First-principles data

With r2SCAN+rVV10, we obtain for a (110)-oriented surface of Tl2SmCl5 (thallium samarium chloride) in Pnma a specific surface energy of 0.32 J m⁻².
Calculations on the NbTi3Zr2CsO13 (100) surface in P-1 with r2SCAN yield a specific surface energy of 0.10 J m⁻².
Calculations on a (001)-oriented surface of Al3Si2 (aluminum silicide) in Pmma with r2SCAN yield a specific surface energy of 1.04 J m⁻².
With r2SCAN+rVV10, we obtain for the SF4 (100) surface in Fdd2 a specific surface energy of 0.10 J m⁻².
Calculations on the CuSeF (-111) surface in P-1 with r2SCAN yield a specific surface energy of 0.37 J m⁻².
With r2SCAN+D4, we obtain for the (01-11) surface of hexagonal Sb2Te in P-3m1 a specific surface energy of 0.43 J m⁻².
With r2SCAN, we obtain for a (010)-oriented surface of VSi2 (vanadium silicide) in F222 a specific surface energy of 2.18 J m⁻².
Calculations on a (112)-oriented surface of LiSrO (lithium strontium oxide) in P4/nmm with PBEsol (remark: perhaps lowered by a distortion) yield a specific surface energy of 0.55 J m⁻².
With r2SCAN, we obtain for a (21-2)-oriented surface of Sc7Ti4N12 (scandium titanium nitride) in P-1 a specific surface energy of 1.27 J m⁻².
Calculations on the (210) surface of NiCuAl4 in P4/mmm (no spin) with r2SCAN yield a specific surface energy of 1.58 J m⁻².
Calculations on a (111)-oriented surface of Sc2ZnAl intermetallic in Fm-3m with r2SCAN+rVV10 yield a specific surface energy of 1.72 J m⁻².
With r2SCAN+rVV10, we obtain for the Au3AsS3 (11-20) surface in R3c a specific surface energy of 0.59 J m⁻².
With r2SCAN, we obtain for the (010) surface of SrTi3O7 in P21/m a specific surface energy of 1.00 J m⁻².
With r2SCAN, we obtain for the SnMg2As2Se (100) surface in I-4m2 a specific surface energy of 0.67 J m⁻².
Calculations on the (0001) surface of Li2Zn2Mo2O9 in P-3c1 with r2SCAN yield a specific surface energy of 0.54 J m⁻².
Calculations on a (310)-oriented surface of CaSn4Te5 (calcium tin telluride) in I4/m with r2SCAN+rVV10 yield a specific surface energy of 0.32 J m⁻².
With PBEsol, we obtain for a (0001)-oriented surface of Hf3O (hafnium oxide) in P-31m a specific surface energy of 1.52 J m⁻².
With r2SCAN, we obtain for the Li2Na2B2O5 (110) surface in Cmcm (another cut) (remark: may be polar) a specific surface energy of 0.86 J m⁻².
With r2SCAN+rVV10, we obtain for a (100)-oriented surface of Cs2RbBiTe3 (cesium rubidium bismuth telluride) in P2_13 a specific surface energy of 0.23 J m⁻².
With r2SCAN, we obtain for a (101)-oriented surface of CuNi6O12 (copper nickel oxide) in Imm2 a specific surface energy of 1.15 J m⁻².
Calculations on a (112)-oriented surface of NiCrO4 (nickel chromium oxide) in Cmcm with r2SCAN yield a specific surface energy of 0.64 J m⁻².
With r2SCAN+rVV10, we obtain for the pyrite-type ZnSe2 (201) surface in Pa-3 a specific surface energy of 0.54 J m⁻².
With r2SCAN, we obtain for the (21-30) surface of Ta4WGa3C in P6322 a specific surface energy of 2.44 J m⁻².
With PBEsol, we obtain for a (112)-oriented surface of Ta2Nb2Re3 intermetallic in I4/mmm a specific surface energy of 3.44 J m⁻².